First-principles data

With r2SCAN, we obtain for the Fe interstitial in Nb5N6 in P63/mcm an E_bind (single Fe interstitial) of -1.57 eV, an effective volume of one added iron atom of 4.6 Å^3 and a Δμ_tot of the cell upon incorporation of a single Fe atom of 4.18 μ_B.
With r²SCAN+U, we obtain for a Fe self-interstitial in Sr11LaFe6Mo6O36 in P1 an E_bind (single Fe interstitial) of -3.32 eV, an effective volume of one added iron atom of 20.1 Å^3 and a Δμ_tot of the cell upon incorporation of a single Fe atom of 2 μ_B.
With r2SCAN, we obtain for the Fe interstitial in Sc6CN2 in C2/m an E_bind (single Fe interstitial) of -2.31 eV, an effective volume of one added iron atom of 12.5 Å^3 and a Δμ_tot of the cell upon incorporation of a single Fe atom of 0.00 μ_B.
With r²SCAN+rVV10, we obtain for interstitial Fe in CsSmSiS4 in P212121 (remark: 4f moments left out) an E_bind (single Fe interstitial) of -2.54 eV, an effective volume of one added iron atom of 14.2 Å^3 and a Δμ_tot of the cell upon incorporation of a single Fe atom of 2 μ_B.
Calculations on the Fe interstitial in MgMo2O7 in P21/c with r2SCAN yield an E_bind (single Fe interstitial) of -1.67 eV, an effective volume of one added iron atom of 5.2 Å^3 and a Δμ_tot of the cell upon incorporation of a single Fe atom of 2 μ_B.
With r2SCAN, we obtain for the Fe interstitial in NaGaO2 in Pbca an E_bind (single Fe interstitial) of -4.22 eV, an effective volume of one added iron atom of 17.0 Å^3 and a Δμ_tot of the cell upon incorporation of a single Fe atom of 3.59 μ_B.
Calculations on the Fe interstitial in Na2CdGe2Se6 in Cc with r²SCAN+rVV10 (remark: with the framework broken) yield an E_bind (single Fe interstitial) of -1.07 eV.
Calculations on the Fe interstitial in HgZn2O3 in Fdd2 with r2SCAN (remark: with the framework broken) yield an E_bind (single Fe interstitial) of -0.13 eV.
Calculations on the Fe interstitial in CaNiVO(PO4)2 in Pnma with r²SCAN+U yield an E_bind (single Fe interstitial) of -1.06 eV, an effective volume of one added iron atom of 17.6 Å^3 and a Δμ_tot of the cell upon incorporation of a single Fe atom of 4 μ_B.
With r2SCAN, we obtain for the Fe interstitial in ζ-Ti4N3 an E_bind (single Fe interstitial) of -2.87 eV, an effective volume of one added iron atom of 12.1 Å^3 and a Δμ_tot of the cell upon incorporation of a single Fe atom of 0.00 μ_B.
Calculations on the Fe interstitial in Sc5TaN6 in C2/m with r2SCAN (remark: with the framework broken) yield an E_bind (single Fe interstitial) of -6.87 eV.
Calculations on the Fe interstitial in L12 ScAl3 with r2SCAN yield an E_bind (single Fe interstitial) of -0.56 eV, an effective volume of one added iron atom of 14.4 Å^3 and a Δμ_tot of the cell upon incorporation of a single Fe atom of 1.51 μ_B.